With optB88-vdW//rev-vdW-DF2, we obtain for the elementary step (CH₃)₃CNH₂* → (CH₃)₃CNH* + H* on I-covered Mo(110) with 5.3 preadsorbed I atoms per nm² (A = 1.12 nm²) (remark: the same calculation in rev-vdW-DF2 missed its lab check on clean surfaces' barriers; the layer rearranges into a higher form than its reference, and a lower one may exist; any barrier to entering the layer is left out) an energy of the transition state relative to the gas-phase reactant of 0.24 eV. With RPBE//rev-vdW-DF2, we obtain for Ru(dmpd)2* → Ru(CH₃C(CH₂)CHC(CH₂)CH₂)(dmpd)* + H* on Ru(10-15) at 5.9 NH per nm² precoverage (1.69 nm² cell, dmpd: 2,4-dimethylpentadienyl) (remark: the layer rearranges into a higher form than its reference, and a lower one may exist; the search may have missed a lower arrangement of the layer) an energy of the transition state relative to the gas-phase reactant of 2.41 eV and an energy of the transition state less that on the clean surface, both relative to the gas of 3.07 eV. Calculations on the reaction Ir(EtCp)(cod)* → Ir(cyclo[CCH2CH2CHCHCH2CH2CH])(EtCp)* + H* on Ir(211) precovered with 1.1 (EtCp) per nm² (1.82 nm² cell, cod: 1,5-cyclooctadiene) with optB88-vdW//rev-vdW-DF2 (remark: the same calculation in rev-vdW-DF2 missed its lab check on clean surfaces' barriers; the barrier may be far too high, as the path may not begin at the reactant's lowest pose; the layer rearranges into a higher form than its reference, and a lower one may exist; the search may have missed a lower arrangement of the layer; any barrier to entering the layer is left out) yield an energy of the transition state relative to the gas-phase reactant of -2.70 eV. Calculations on the reaction CH3CH(CH3)OH* → CH3CH(CH2)OH* + H* on Rh(111) precovered with 3.0 CH2CHCH2 per nm² (1.01 nm² cell) with RPBE//rev-vdW-DF2 (remark: any barrier to entering the layer is left out) yield an energy of the transition state relative to the gas-phase reactant of 1.70 eV.